DFT results

Task: estimate the r2SCAN+U+rVV10 result for TiCoYI₇ (P1̄, no. 2) (remark: the magnetic order is undecided).
Answer: site magnetic moment (max.) 2.61 μB, saturation magnetization 0.00 T and energy advantage of parallel spin alignment over the best alternative arrangement -18.3 meV per magnetic atom

Q: What does r2SCAN+rVV10 give for Cu₂TiO₆Se (P1̄, no. 2) (remark: the magnetic order is undecided)?
A: The site magnetic moment (max.) is 0.67 μB, the saturation magnetization is 0.00 T and the energy advantage of parallel spin alignment over the best alternative arrangement is -6 meV per magnetic atom.